Computed values

| Crystal | Space group | Case | Functional | Result |
|---|---|---|---|---|
| K2ZrS3 | Cmc21 | gap: G0W0 | the Bethe-Salpeter equation (on r²SCAN's bands) | Bethe-Salpeter binding energy E_b of the first singlet exciton 0.690 eV; splitting between the lowest singlet exciton and the first bright exciton 0.000 meV; total oscillator strength of the lowest bright exciton 0.47 per nm³; polarization-maximized oscillator strength of the lowest bright excitonic transition 1.4 per nm³; exciton singlet–triplet splitting 72.0 meV |
| AlVO4 | Cmm2 | - | the Bethe-Salpeter equation (on r²SCAN's bands) | Bethe-Salpeter binding energy E_b of the first singlet exciton 0.827 eV; energy separation from S_1 to the first bright excitonic state 632 meV; total oscillator strength of the lowest bright exciton 0.34 per nm³; polarization-maximized oscillator strength of the lowest bright excitonic transition 1.0 per nm³; exciton singlet–triplet splitting 85.5 meV |
| Cd3SCl4 | P-3m1 | - | the Bethe-Salpeter equation (on r²SCAN's bands) | Bethe-Salpeter binding energy E_b of the first singlet exciton 0.334 eV; energy separation from S_1 to the first bright excitonic state 0.000 meV; total oscillator strength of the lowest bright exciton 1.02 per nm³ |
| Ba2MgMoO6 | Fm-3m | gap: HSE06 | the Bethe-Salpeter equation (on r²SCAN's bands) | Bethe-Salpeter binding energy E_b of the first singlet exciton 0.999 eV; energy separation from S_1 to the first bright excitonic state 602 meV; energy of the first non-dark singlet exciton relative to the lowest singlet 602 meV; total oscillator strength of the lowest bright exciton 1.23 per nm³; polarization-maximized oscillator strength of the lowest bright excitonic transition 1.2 per nm³; exciton singlet–triplet splitting 366.5 meV |
| C6H6N4 | P-1 | - | the Bethe-Salpeter equation (on r²SCAN's bands) | Bethe-Salpeter binding energy E_b of the first singlet exciton 1.456 eV; energy separation from S_1 to the first bright excitonic state 0.000 meV; total oscillator strength of the lowest bright exciton 5.68 per nm³; polarization-maximized oscillator strength of the lowest bright excitonic transition 17.0 per nm³; lowest-exciton singlet-triplet energy gap ΔE_ST 1235.4 meV |
| Li2SiB2O6 | Fdd2 | gap: G0W0 | the Bethe-Salpeter equation (on r²SCAN's bands) | Bethe-Salpeter binding energy E_b of the first singlet exciton 1.053 eV; energy separation from S_1 to the first bright excitonic state 0.000 meV; energy of the first non-dark singlet exciton relative to the lowest singlet 0.000 meV; total oscillator strength of the lowest bright exciton 0.12 per nm³; polarization-maximized oscillator strength of the lowest bright excitonic transition 0.4 per nm³; exciton singlet–triplet splitting 139.7 meV |
| NaSr4B3N6 | Im-3m | gap: G0W0 | the Bethe-Salpeter equation (on r²SCAN's bands) | Bethe-Salpeter binding energy E_b of the first singlet exciton 0.632 eV; exciton singlet–triplet splitting 131.8 meV |
| Sb2O3 | P21/m | - | the Bethe-Salpeter equation (on r²SCAN's bands) | Bethe-Salpeter binding energy E_b of the first singlet exciton 0.376 eV; energy separation from S_1 to the first bright excitonic state 0.000 meV; total oscillator strength of the lowest bright exciton 1.98 per nm³; polarization-maximized oscillator strength of the lowest bright excitonic transition 5.9 per nm³; exciton singlet–triplet splitting 305.5 meV |
| Cs2S2O8 | C2/m | gap: G0W0 | the Bethe-Salpeter equation (on r²SCAN's bands) | Bethe-Salpeter binding energy E_b of the first singlet exciton 3.830 eV; energy separation from S_1 to the first bright excitonic state 2020 meV; energy of the first non-dark singlet exciton relative to the lowest singlet 1082 meV; total oscillator strength of the lowest bright exciton 0.12 per nm³; polarization-maximized oscillator strength of the lowest bright excitonic transition 0.3 per nm³; exciton singlet–triplet splitting 1088.6 meV |
| HfO(ClO2)2 | C222 | - | the Bethe-Salpeter equation (on r²SCAN's bands) | Bethe-Salpeter binding energy E_b of the first singlet exciton 2.409 eV; energy separation from S_1 to the first bright excitonic state 1798 meV; energy of the first non-dark singlet exciton relative to the lowest singlet 526 meV; total oscillator strength of the lowest bright exciton 0.19 per nm³; polarization-maximized oscillator strength of the lowest bright excitonic transition 0.6 per nm³; exciton singlet–triplet splitting 688.5 meV |
| KBeCl3 | R32 | gap: G0W0 | the Bethe-Salpeter equation (on r²SCAN's bands) | Bethe-Salpeter binding energy E_b of the first singlet exciton 2.472 eV; energy separation from S_1 to the first bright excitonic state 490 meV; total oscillator strength of the lowest bright exciton 0.14 per nm³; polarization-maximized oscillator strength of the lowest bright excitonic transition 0.2 per nm³; exciton singlet–triplet splitting 146.3 meV |
| CsMgH3 | R-3m | - | the Bethe-Salpeter equation (on r²SCAN's bands) | Bethe-Salpeter binding energy E_b of the first singlet exciton 0.554 eV; energy separation from S_1 to the first bright excitonic state 67 meV; total oscillator strength of the lowest bright exciton 1.45 per nm³; polarization-maximized oscillator strength of the lowest bright excitonic transition 2.2 per nm³; exciton singlet–triplet splitting 241.2 meV |
| SnH2·NH3·H2O | P21 | - | the Bethe-Salpeter equation (on r²SCAN's bands) | Bethe-Salpeter binding energy E_b of the first singlet exciton 0.921 eV; energy separation from S_1 to the first bright excitonic state 0.000 meV; energy of the first non-dark singlet exciton relative to the lowest singlet 0.000 meV; total oscillator strength of the lowest bright exciton 5.61 per nm³; polarization-maximized oscillator strength of the lowest bright excitonic transition 16.8 per nm³; exciton singlet–triplet splitting 179.8 meV |
| Hg3TaOF5 | P1 | - | the Bethe-Salpeter equation (on r²SCAN's bands) | Bethe-Salpeter binding energy E_b of the first singlet exciton 0.502 eV; energy separation from S_1 to the first bright excitonic state 0.000 meV; energy of the first non-dark singlet exciton relative to the lowest singlet 0.000 meV; exciton singlet–triplet splitting 785.6 meV |
| KSbCl4 | Ama2 | - | the Bethe-Salpeter equation (on r²SCAN's bands) | Bethe-Salpeter binding energy E_b of the first singlet exciton 0.987 eV; energy separation from S_1 to the first bright excitonic state 0.000 meV; total oscillator strength of the lowest bright exciton 0.25 per nm³; polarization-maximized oscillator strength of the lowest bright excitonic transition 0.8 per nm³; exciton singlet–triplet splitting 710.4 meV |
| ThNBr | P4/nmm | - | the Bethe-Salpeter equation (on r²SCAN's bands) | Bethe-Salpeter binding energy E_b of the first singlet exciton 0.189 eV |
| Sr2AlSbO6 | Fm-3m | - | the Bethe-Salpeter equation (on r²SCAN's bands) | Bethe-Salpeter binding energy E_b of the first singlet exciton 0.325 eV; exciton singlet–triplet splitting 62.1 meV |
| clinopyroxene MgGeO3 | C2/c | gap: G0W0 | the Bethe-Salpeter equation (on r²SCAN's bands) | Bethe-Salpeter binding energy E_b of the first singlet exciton 0.557 eV; energy separation from S_1 to the first bright excitonic state 0.000 meV; energy of the first non-dark singlet exciton relative to the lowest singlet 0.000 meV; total oscillator strength of the lowest bright exciton 0.43 per nm³; polarization-maximized oscillator strength of the lowest bright excitonic transition 1.3 per nm³ |
| NaIn2GaF6 | Fm-3m | - | the Bethe-Salpeter equation (on r²SCAN's bands) | Bethe-Salpeter binding energy E_b of the first singlet exciton 0.498 eV; energy separation from S_1 to the first bright excitonic state 128 meV; energy of the first non-dark singlet exciton relative to the lowest singlet 128 meV; total oscillator strength of the lowest bright exciton 9.71 per nm³; polarization-maximized oscillator strength of the lowest bright excitonic transition 9.7 per nm³ |
| matlockite-type BaBrF | P4/nmm | - | the Bethe-Salpeter equation (on r²SCAN's bands) | Bethe-Salpeter binding energy E_b of the first singlet exciton 0.625 eV; energy separation from S_1 to the first bright excitonic state 376 meV; exciton singlet–triplet splitting 109.7 meV |
| KWO2N | Pbcm | - | the Bethe-Salpeter equation (on r²SCAN's bands) | Bethe-Salpeter binding energy E_b of the first singlet exciton 1.118 eV; energy separation from S_1 to the first bright excitonic state 20 meV; energy of the first non-dark singlet exciton relative to the lowest singlet 20 meV; total oscillator strength of the lowest bright exciton 4.56 per nm³; polarization-maximized oscillator strength of the lowest bright excitonic transition 13.7 per nm³; exciton singlet–triplet splitting 229.0 meV |
| KGeBrF2 | P21/m | gap: G0W0 | the Bethe-Salpeter equation (on r²SCAN's bands) | Bethe-Salpeter binding energy E_b of the first singlet exciton 1.440 eV; energy separation from S_1 to the first bright excitonic state 93 meV; energy of the first non-dark singlet exciton relative to the lowest singlet 93 meV; total oscillator strength of the lowest bright exciton 8.19 per nm³; polarization-maximized oscillator strength of the lowest bright excitonic transition 24.6 per nm³; exciton singlet–triplet splitting 904.7 meV |
| SnWO4 | I41/a | gap: G0W0 | the Bethe-Salpeter equation (on r²SCAN's bands) | Bethe-Salpeter binding energy E_b of the first singlet exciton 0.397 eV; energy separation from S_1 to the first bright excitonic state 0.000 meV; total oscillator strength of the lowest bright exciton 4.64 per nm³; polarization-maximized oscillator strength of the lowest bright excitonic transition 7.0 per nm³ |
| NaLiO | P213 | - | the Bethe-Salpeter equation (on r²SCAN's bands) | Bethe-Salpeter binding energy E_b of the first singlet exciton 0.826 eV; energy separation from S_1 to the first bright excitonic state 75 meV; total oscillator strength of the lowest bright exciton 5.17 per nm³; exciton singlet–triplet splitting 142.5 meV |